DFT results

| compound | symmetry | theory | formation energy per atom [eV/atom] | measured |
|---|---|---|---|---|
| LiSc3Zr4Tc16 | P3m1 | r2SCAN | -0.27 | - |
| Y2SeI2 | P-3m1 | r2SCAN+rVV10 | -1.75 | - |
| NbBO4 | I4_1/amd | r2SCAN | -2.80 | - |
| AgMg2InSe4 | Cm | r2SCAN+rVV10 | -0.95 | - |
| MgBe2H6 | P-31m | HSE06 | -0.05 | - |
| pyrophanite (MnTiO3) | R-3 | r2SCAN+U | -2.84 | formation enthalpy = -1358.6 kJ/mol, or -2.8162 eV/atom (pyrophanite, 298.15 K) |
| Hf6Se2S | P-3m1 | r2SCAN | -1.00 | - |
| GaAlTe3 | Cmc2_1 | r2SCAN | -0.43 | - |
| MgZn3Si3As6Se | R3 | r2SCANh | -0.43 | - |
| Li2Sn2Te3 | R-3m | r2SCAN+rVV10 | -0.63 | - |
| LuBiCl6 | C2 | PBEsol | -1.67 | - |
| ZrO(SeO3) | Pnma | r2SCAN+D4 | -2.30 | - |
| Pb2NiWO6 | Pnma | r2SCAN+U | -1.70 | - |
| B6O7N5H11 | P2_1 | HSE06+D3 | -1.30 | - |
| Sc3AsSe3 | I4_132 | r2SCAN+rVV10 | -1.86 | - |
| HgBeTe2 | Pna2_1 | r2SCAN+rVV10 | -0.30 | - |
| Dy6MgSc2HfS14 | P2/m | r2SCAN+rVV10 | -2.20 | - |
| ZnSn3O6 | Ia-3 | r2SCAN | -1.44 | - |
| PaTe5 | Cmcm | vdW-DF-cx | -0.41 | - |
| Bi2MgO6 | P321 | r2SCAN | -1.34 | - |
| Si2B2O7 | Pmn2_1 | r2SCAN | -2.71 | - |
| Pt3Cu2ZnH2 | P4/mmm | r2SCAN | -0.18 | - |
| MgBeMn2Al4Mo3O16 | P3m1 | HSE06 | -2.51 | - |
| BeSi7B55As7 | P1 | r2SCAN+rVV10 | -0.13 | - |
| Tl2SrPbSi2Te6 | P-31c | r2SCAN+rVV10 | -0.55 | - |
| MoGeAs | Cm | HSE06 | -0.23 | - |
| MoSeS | P6_3mc | HSE06+D3 | -0.86 | - |
| AlS2 | R3m | rev-vdW-DF2 | -0.59 | - |
| Ag | Pnnm | r2SCAN | 0.02 | - |
| MgSiTeO6 | P4_2nm | r2SCAN | -2.10 | - |
| V2O5 | P212121 | r2SCAN+U | -2.26 | V2O5 (Pmmn): formation enthalpy = -373 kcal/mol (298 K) |
| K13Sr6O6 | P4/mmm | r2SCAN | -1.35 | - |